Calculated properties

| Crystal | Space group | Functional | Density of states within about 0.2 eV of the Fermi level [states/eV per atom] | Largest spin moment on one atom [μB] |
|---|---|---|---|---|
| Hf2FeIn | P4/mmm | PBEsol+SOC | 0.942 | 0.001 |